Simulation summary

rVV10 gives FeNbS<sub>5</sub> (space group P2<sub>1</sub>/m, monoclinic) an a-axis lattice constant of 8.755 Å, a lattice parameter b of 3.387 Å, a unit-cell parameter c of 9.594 Å, a crystal density of 3.952 g/cm³, a nearest-neighbor distance averaged over all atoms of 2.259 Å and an angle β between the conventional lattice vectors a and c of 114.1 degrees.
r2SCAN+SOC gives a Zr<sub>Ti</sub> center in Zn<sub>6</sub>AgTi (space group P4/mmm, tetragonal) (on 1 of 4 sublattice sites) (remark: doubtful: it includes the strain energy of another functional's geometry) an energy of substitution of -0.26 eV.
PBEsol predicts that a Zr<sub>Pd</sub><sup>×</sup> center in AgPd<sub>2</sub>Zr (space group P4/mmm, tetragonal) (pure-element reservoirs, 32-atom supercell) has a formation energy E<sub>f</sub> of 2.03 eV.
LDA gives Al<sub>4</sub>Si (101) (space group I4/m, tetragonal) (film thickness 13.5 Å) a WF of 4.30 eV.
PBEsol predicts that the (11-20) surface of Sr2AsI (space group R-3m) (4.6 Å film) has an E<sub>vac</sub> − E<sub>VBM</sub> of 3.61 eV.
HSE06 predicts that a V<sub>Li</sub><sup>×</sup> center in LiNaSiH<sub>6</sub> (space group P312, trigonal) (pure-element reservoirs, 72-atom supercell) (remark: doubtful: it includes the strain energy of another functional's geometry) has a formation energy E<sub>f</sub> of 3.95 eV.
r2SCAN gives the (110) surface of ZnSnBi2 (space group I-42d) (4.6 Å film) a surface energy of 0.36 J m⁻².
r2SCAN predicts that the (100) surface of BaMg2Si2 (space group I4/mmm) (9.2 Å film) has a WF of 3.03 eV.
PBEsol gives Cr<sub>2</sub>W (001) (space group I4/mmm, tetragonal) (film thickness 8.8 Å) a WF of 3.96 eV.
MACE-MPA-0 (machine-learned potential) predicts that RbCsHOCl (space group Cm, monoclinic) (remark: doubtful; without LO-TO splitting) has an ω<sub>max</sub>(Γ) of 3677 cm⁻¹.
r2SCAN predicts that Zn substituting for Al (5-fold site) in LaCoAl6 (space group P4/mmm) (1 in 24) has a density of states within about 0.4 eV of the Fermi energy of 0.394 states/eV per atom.
HSE06 predicts that Al<sub>2</sub>In<sub>3</sub>N<sub>4</sub>As (11-20) (space group R3m, rhombohedral) (film thickness 7.0 Å) has an E<sub>vac</sub> − E<sub>CBM</sub> of 4.32 eV.
r2SCAN predicts that the (010) surface of CdGeN2 (space group Pna21) (10.3 Å film) has an E<sub>vac</sub> − E<sub>CBM</sub> of 4.57 eV.
SG4 gives the (311) surface of L12 Pt3In (space group Pm-3m) (4.8 Å film) a density of states within about 0.2 eV of the Fermi energy of 1.055 states/eV per atom.
r2SCAN+SOC predicts that a V<sub>Y</sub><sup>×</sup> center in Os<sub>3</sub>YB<sub>2</sub> (space group P6/mmm, hexagonal) (pure-element reservoirs, 36-atom supercell) (remark: doubtful: it includes the strain energy of another functional's geometry) has a formation energy E<sub>f</sub> of 4.51 eV.
HSEsol gives Mo<sub>3</sub>Zr<sub>2</sub>Ge<sub>4</sub> (100) (space group P2<sub>1</sub>/c, monoclinic) (film thickness 12.8 Å) a calculated E<sub>g</sub> of 0.00 eV.
MS-PBEl predicts that Pd substituting for Mn in Heusler Co2MnGa (space group Fm-3m) (1 in 8) (remark: doubtful) has a net spin magnetic moment per cell of 31.46 Bohr magnetons.
r2SCAN predicts that Al<sub>4</sub>CuIr<sub>2</sub> (0001) (space group R-3m, rhombohedral) (film thickness 13.3 Å) has a WF of 3.97 eV.
HSE06+D3 gives a 2D slab of ZrSnBr<sub>6</sub> (space group C2/m, monoclinic) (1 layer thick) an effective mass of electrons of 0.62 m₀.
MS-B86bl gives manganese(II) nitride (0001) (space group R-3c, rhombohedral) (film thickness 6.8 Å) a net magnetization of 1.16 μB per atom.
r2SCAN+D3(BJ)-ATM gives GaPtHf (space group P-62c, hexagonal) a density of states within about 0.4 eV of the Fermi energy of 0.290 states/eV per atom.
r2SCAN gives the (11-20) surface of CuO2Br (space group R-3m) (4.7 Å film) (remark: doubtful) a WF of 5.91 eV.
r2SCAN+D3(BJ)+SOC predicts that a neutral Se vacancy (site 1 of 2) in Hf2NbSe2Te4 (space group P3m1) (36-atom cell, from the pure elements) (remark: doubtful: it includes the strain energy of another functional's geometry) has a formation energy E<sub>f</sub> of 4.41 eV.
optB86b-vdW gives a N<sub>C</sub><sup>×</sup> center in Hf<sub>2</sub>CN (space group R3m, rhombohedral) (pure-element reservoirs, 28-atom supercell) (remark: doubtful: it includes the strain energy of another functional's geometry) a formation energy E<sub>f</sub> of -2.55 eV.
OFR2 predicts that Bi<sub>3</sub>Hf<sub>4</sub>Sb<sub>5</sub> (space group Fmm2, orthorhombic) has a calculated E<sub>g</sub> of 0.00 eV.
PET-OMAD-S (machine-learned potential) gives ordered Pb<sub>4</sub>SnSe<sub>3</sub>Te<sub>1.5</sub>S<sub>0.5</sub> (space group Pm, monoclinic) a formation enthalpy of -0.46 eV/atom.
r2SCAN predicts that Co<sub>2</sub>RhFe (space group I-4m2, tetragonal) has an a-axis lattice constant of 3.660 Å and a unit-cell parameter c of 7.255 Å.
r2SCAN gives Ga<sub>2</sub>CuLiSe<sub>4</sub> (space group I-42m, tetragonal) an average volume per atom of 22.4 Å3/atom.
LDA predicts that a Pt<sub>i</sub><sup>×</sup> center in ZnPt<sub>4</sub>Sc<sub>2</sub>Si<sub>3</sub> (space group P-4m2, tetragonal) (pure-element reservoirs, 30-atom supercell) (remark: doubtful: it includes the strain energy of another functional's geometry) has a formation energy E<sub>f</sub> of -0.23 eV.
SevenNet-l3i5 (machine-learned potential) gives TlCaSbCl<sub>6</sub> (space group P312, trigonal) a lowest optical phonon frequency at Γ (imaginary shown as negative) of 18.59 cm⁻¹.
HISS predicts that Cu<sub>4</sub>ScY<sub>5</sub> (110) (space group P4/mmm, tetragonal) (film thickness 4.8 Å) has a calculated E<sub>g</sub> of 0.00 eV.
optPBE-vdW gives Bi<sub>2</sub>In<sub>3</sub>La (001) (space group C2/c, monoclinic) (film thickness 18.4 Å) (remark: doubtful: it includes the strain energy of another functional's geometry) a surface energy of 0.43 J m⁻².